Simulation summary

rev-vdW-DF2//r2SCAN+rVV10 predicts that the reaction Al* + 3 F* + N2H4(g) → Al vacancy + AlF3(N2H4)(g) at a top Al atom (originally bonded to 3 F and 3 O) on fluorine-passivated α-Al2O3(0001) with 10.2 fluorine atoms per nm² (rebuilt surface geometry, in-plane cell area 1.37 nm²) (remark: not checked against measurements; the surface has many rebuilt forms, and lower ones may exist) has an overall reaction energy per atom removed of 2.36 eV. rev-vdW-DF2//r2SCAN+rVV10 gives the reaction Cd* + 2 F* + TMEDA(g) → Cd vacancy + CdF2(TMEDA)(g) (TMEDA = tetramethylethylenediamine) at a top Cd atom (originally bonded to 7 F) on CdF2 (111) (A = 1.50 nm² per surface cell) (remark: not checked against measurements) an overall reaction energy per atom removed of 2.36 eV. RPBE//r2SCAN+rVV10 gives the etch reaction GaF3(s) + 2 Htfac(g) → GaF(tfac)2(g) + 2 HF(g) (tfac = trifluoroacetylacetonate) of GaF3 bulk phase (R-3c) (remark: only r2SCAN+rVV10 has a lab check's verdict) an overall reaction energy per atom removed of 0.77 eV. r2SCAN+rVV10 gives the reaction Zn* + 2 F* + 2 CH4(g) → Zn vacancy + Zn(CH3)2(g) + 2 HF(g) at a top Zn atom (originally bonded to 5 F) on ZnF2 (101) (A = 1.32 nm² per surface cell) (remark: this method missed its lab check on which materials etch) an overall reaction energy per atom removed of 5.52 eV. rev-vdW-DF2//r2SCAN+rVV10 predicts that the reaction Sn* + 4 F* + iPrOH(g) → Sn vacancy + SnF3(OiPr)(g) + HF(g) at a top Sn atom (originally bonded to 5 O and 1 F) on fluorinated rutile SnO2 (110) facet with 9.3 × 10¹⁴ F atoms/cm² (A = 1.29 nm² per surface cell) (remark: r2SCAN+rVV10 missed its lab check on which materials etch; sensitive to the slab's thickness) has an overall reaction energy per atom removed of 4.78 eV. RPBE//r2SCAN+rVV10 predicts that the reaction La* + 3 F* + 2 NH3(g) → La vacancy + LaF(NH2)2(g) + 2 HF(g) at a top La atom (originally bonded to 9 F) on LaF3(0001) (1.33 nm² cell) (remark: r2SCAN+rVV10 missed its lab check on which materials etch) has an overall reaction energy per atom removed of 6.15 eV. HSE06-D3(BJ)//r2SCAN+rVV10 gives the reaction Mg* + 2 F* + 2 CH3CN(g) → Mg vacancy + MgF2(CH3CN)2(g) at a top Mg atom (originally bonded to 5 F) on MgF2 (110) (A = 1.58 nm² per surface cell) (remark: not checked against measurements) an overall reaction energy per atom removed of 4.19 eV. r2SCAN+rVV10 predicts that the reaction W* + 6 CO(g) → W(CO)6(g) at the added W atom (originally bonded to 4 W) on adatom on W(110) (A = 1.77 nm² per surface cell) (remark: not checked against measurements) has an overall reaction energy per atom removed of -6.28 eV. HSE06-D3(BJ)//r2SCAN+rVV10 gives the etch reaction ZrF4(s) + 3 H2O(g) → ZrF(OH)3(g) + 3 HF(g) of ZrF4 bulk phase (C2/c) (remark: only r2SCAN+rVV10 has a lab check's verdict) an overall reaction energy per atom removed of 3.88 eV. RPBE//r2SCAN+rVV10 gives the reaction Al* + 3 F* + 3 Hdmae(g) → Al(dmae)3(g) + 3 HF(g) (dmae = 2-dimethylaminoethoxide) at the added Al atom (originally bonded to 5 F) on α-AlF3(01-12) with one extra AlF3 formula unit (A = 1.92 nm² per surface cell) (remark: r2SCAN+rVV10 missed its lab check on which materials etch) an overall reaction energy per atom removed of 2.77 eV. ωB97M-V//r2SCAN+rVV10 predicts that the reaction In* + 3 F* + 2 iPrOH(g) → In vacancy + InF(OiPr)2(g) + 2 HF(g) at a top In atom (originally bonded to 6 F) on InF3(01-12) (1.17 nm² cell) (remark: r2SCAN+rVV10 missed its lab check on which materials etch) has an overall reaction energy per atom removed of 5.35 eV. RPBE//r2SCAN+rVV10 predicts that the etch reaction MnCl2(s) + HCOOH(g) → MnCl(HCOO)(g) + HCl(g) of MnCl2 bulk phase (R-3m) (remark: only r2SCAN+rVV10 has a lab check's verdict) has an overall reaction energy per atom removed of 1.20 eV. ωB97M-V//r2SCAN+rVV10 gives the etch reaction SnF4(s) + 3 Hdmae(g) → SnF(dmae)3(g) + 3 HF(g) (dmae = 2-dimethylaminoethoxide) of SnF4 bulk phase (I4/mmm) (remark: only r2SCAN+rVV10 has a lab check's verdict) an overall reaction energy per atom removed of 1.14 eV. RPBE//r2SCAN+rVV10 gives the etch reaction Fe(s) + 2 HCl(g) + pyridine(g) → FeCl2(py)(g) + H2(g) (py = pyridine) of solid Fe (Im-3m) (remark: only r2SCAN+rVV10 has a lab check's verdict) an overall reaction energy per atom removed of -0.53 eV. rev-vdW-DF2//r2SCAN+rVV10 gives the reaction Hf* + 4 F* + 4 Hacac(g) → Hf vacancy + Hf(acac)4(g) + 4 HF(g) at a top Hf atom (originally bonded to 6 F) on HfF4 (-111) (A = 1.78 nm² per surface cell) (remark: r2SCAN+rVV10 missed its lab check on which materials etch) an overall reaction energy per atom removed of 2.70 eV. RPBE//r2SCAN+rVV10 predicts that the etch reaction SrF2(s) + HNMe2(g) → SrF(NMe2)(g) + HF(g) of SrF2 bulk phase (Fm-3m) (remark: only r2SCAN+rVV10 has a lab check's verdict) has an overall reaction energy per atom removed of 4.98 eV. r2SCAN+rVV10 gives the reaction Cu* + Cl* + 2 pyridine(g) → Cu vacancy + CuCl(py)2(g) (py = pyridine) at a top Cu atom (originally bonded to 3 Cl) on CuCl (110) (A = 1.60 nm² per surface cell) (remark: not checked against measurements; the whole slab distorted, so it may not be the real surface) an overall reaction energy per atom removed of 0.30 eV. rev-vdW-DF2//r2SCAN+rVV10 gives the reaction Pd* + 2 Cl* + 2 H2(g) → Pd vacancy + PdH2(g) + 2 HCl(g) at a top Pd atom (originally bonded to 4 Cl) on (110) facet of α-PdCl2 (A = 1.55 nm² per surface cell) (remark: r2SCAN+rVV10 missed its lab check on which materials etch) an overall reaction energy per atom removed of 4.98 eV. ωB97M-V//r2SCAN+rVV10 predicts that the reaction Ni* + 2 F* + Ga(NMe2)3(g) → Ni vacancy + NiF(NMe2)(g) + GaF(NMe2)2(g) at a top Ni atom (originally bonded to 5 F) on NiF2 (110) (A = 1.20 nm² per surface cell) (remark: r2SCAN+rVV10 missed its lab check on which materials etch) has an overall reaction energy per atom removed of 5.28 eV. r2SCAN+rVV10 predicts that the etch reaction CuCl2(s) + HNMe2(g) → CuCl(NMe2)(g) + HCl(g) of CuCl2 bulk phase (C2/m) has an overall reaction energy per atom removed of 2.01 eV. rev-vdW-DF2//r2SCAN+rVV10 gives the reaction La* + 3 Cl* + 3 CH3COOH(g) → La vacancy + La(CH3COO)3(g) + 3 HCl(g) at a top La atom (originally bonded to 8 Cl) on LaCl3 (10-10) (A = 1.96 nm² per surface cell) (remark: r2SCAN+rVV10 missed its lab check on which materials etch) an overall reaction energy per atom removed of 4.03 eV. ωB97M-V//r2SCAN+rVV10 gives the reaction Hf* + 4 F* + 4 Zn(C2H5)2(g) → Hf vacancy + Hf(C2H5)4(g) + 4 ZnF(C2H5)(g) at a top Hf atom (originally bonded to 6 F) on amorphous HfF4 model (A = 1.39 nm² per surface cell) (remark: r2SCAN+rVV10 missed its lab check on which materials etch; one site of one small amorphous model) an overall reaction energy per atom removed of 7.95 eV. HSE06-D3(BJ)//r2SCAN+rVV10 gives the reaction Sc* + 3 F* + NMe3(g) → Sc vacancy + ScF3(NMe3)(g) at a top Sc atom (originally bonded to 5 F) on ScF3(100) surface at its five-coordinated site (A = 1.62 nm² per surface cell) (remark: not checked against measurements; includes a rearrangement of the surface; the vacancy's form may be peculiar to r2SCAN+rVV10) an overall reaction energy per atom removed of 4.19 eV. RPBE//r2SCAN+rVV10 predicts that the reaction Hf* + 4 F* + 3 Ga(NMe2)3(g) → Hf vacancy + HfF(NMe2)3(g) + 3 GaF(NMe2)2(g) at a top Hf atom (originally bonded to 6 F) on amorphous HfOF2 (1.39 nm² cell) (remark: r2SCAN+rVV10 missed its lab check on which materials etch; one site of one small amorphous model) has an overall reaction energy per atom removed of 1.79 eV.